{"formula": "Ge2BiSbTe5(010) surface", "sg": "Cm, no. 8", "case": "12.1-Å-thick slab", "xc": "HSEsol", "ionisation energy [eV]": 4.99}
{"formula": "γ-GaSe", "case": "neutral Se_Ga (site 2 of 2), (0001)-oriented, in-plane biaxial strain of -1%, supercell size 28 atoms", "xc": "PBE+D3(BJ)", "total magnetic moment per cell [μ_B]": 1.074, "largest local spin magnetic moment μ_spin [μ_B]": 0.179}
{"formula": "tetragonal rutile VO2", "case": "In_V, 1 out of 8", "xc": "PBE", "ΔE_sub [eV]": 3.05}
{"formula": "KCsBr2(11-20) surface", "sg": "R-3m, no. 166", "case": "9.9-Å-thick slab", "xc": "PBE", "average nearest-neighbor distance [Å]": 3.328, "extent of the slab's atomic coordinates along the surface normal [Å]": 7.613, "minimum nearest-neighbour distance [Å]": 3.205}
{"formula": "GeBiSbTe4", "sg": "P2_1/m, no. 11", "case": "atomically thin sheet, 1-layer-thick film", "xc": "LDA", "remark": "doubtful: it includes the strain energy of another functional's geometry", "enthalpy of formation [eV atom⁻¹]": -0.09}
{"formula": "Ru3AlZr2", "sg": "P-3m1, no. 164", "xc": "PBEsol", "enthalpy of formation [eV atom⁻¹]": -0.68}
{"formula": "MoWSe4", "sg": "Pmmn, no. 59", "xc": "r²SCAN+D3(BJ)-ATM", "enthalpy of formation [eV atom⁻¹]": -0.69}
{"formula": "orthorhombic ScGdO3(100) surface", "case": "11.5-Å-thick slab", "xc": "PBE", "average nearest-neighbor distance [Å]": 2.102, "extent of the slab's atomic coordinates along the surface normal [Å]": 10.31, "minimum nearest-neighbour distance [Å]": 1.986}
{"formula": "NaGeNO", "sg": "Pca21", "xc": "PBEsol", "average volume per atom [A^3/atom]": 13.2}
{"formula": "Al2InSb3(11-20) surface", "sg": "P3m1, no. 156", "case": "4.4-Å-thick slab", "xc": "r²SCAN", "ionisation energy [eV]": 5.27}
{"formula": "Zr2Hf2C3N", "sg": "R3m, no. 160", "case": "neutral C_N, 32 atoms per supercell", "xc": "r²SCAN", "density of electronic states g(E) within roughly 0.4 eV on either side of the Fermi level [states/eV per atom]": 0.135}
{"formula": "NbW2S4Se2", "sg": "Cm, no. 8", "case": "atomically thin sheet, 1-layer-thick film", "xc": "r²SCAN+D3(BJ)+SOC", "remark": "doubtful: it includes the strain energy of another functional's geometry", "cleavage energy Ecl [J/m2]": 0.46}
{"formula": "YLaO3(001) surface", "sg": "C2/m, no. 12", "case": "17.2-Å-thick slab", "xc": "vdW-DF-C09", "E_vac − E_CBM [eV]": 1.30}
{"formula": "chalcopyrite GaCuSe2(110) surface", "case": "3.9-Å-thick slab", "xc": "PBEsol", "surface energy [J/m2]": 0.36}
{"formula": "hcp Os(10-10) surface", "case": "9.4-Å-thick slab", "xc": "r²SCAN", "WF [eV]": 5.05, "measured": "work function 5.34 eV (single crystal, (10-10) face)"}
{"formula": "SnGeBi2Sb2Se8", "case": "sheet", "xc": "r²SCAN", "remark": "doubtful: so small a gap may close between the k-points", "calculated band gap [eV]": 0.09}
{"formula": "CoFe", "sg": "Cmmm, no. 65", "xc": "PBE", "density of electronic states g(E) within roughly 0.2 eV on either side of the Fermi level [states/eV per atom]": 0.857, "average vF [10⁵ m/s]": 3.610, "electron spin polarization in an energy window around EF [%]": -64.49, "largest local spin magnetic moment μ_spin [μ_B]": 2.612, "measured": "CoFe (CuZn type, Pm-3m): ordered moment 3 μB (for Fe, ordered state)"}
{"formula": "PbS", "sg": "P63mc", "case": "neutral F interstitial, 36-atom cell, Pb-rich", "xc": "SevenNet-0 (machine-learned potential)", "remark": "doubtful: it includes the strain energy of another functional's geometry", "ΔEf [eV]": -2.16}
{"formula": "MoWGe2Si2(110) surface", "sg": "C2/m, no. 12", "case": "6.0-Å-thick slab", "xc": "PBEsol", "surface energy [J/m2]": 2.15}
{"formula": "δ-WN(11-20) surface", "sg": "P-6m2, no. 187", "case": "7.2-Å-thick slab", "xc": "PBE", "WF [eV]": 4.51, "measured": "WN (phase not stated): work function 5 eV"}
{"formula": "LaTaO4", "sg": "C2/m", "xc": "PBEsol", "mean nearest-neighbour (NN) distance of lanthanum for a coordination number of 6 [Å]": 2.405}
{"formula": "Pb3SnIn4", "sg": "I-42m, no. 121", "xc": "MACE-MPA-0 (machine-learned potential)", "enthalpy of formation [eV atom⁻¹]": 0.08}
{"formula": "Sn3Co2Fe", "sg": "Pmma, no. 51", "case": "Ge_Sn (next to 2 Co and 4 Fe), 16.7% Ge-doped", "xc": "PBEsol", "density of electronic states g(E) within roughly 0.4 eV on either side of the Fermi level [states/eV per atom]": 0.877, "electron spin polarization in an energy window around EF [%]": -25.50, "total magnetic moment per cell [μ_B]": 3.05, "largest local spin magnetic moment μ_spin [μ_B]": 1.613}
{"formula": "ZnMgF4(100) surface", "sg": "P-42_1m, no. 113", "case": "4.7-Å-thick slab", "xc": "LDA", "E_vac − E_CBM [eV]": 4.76}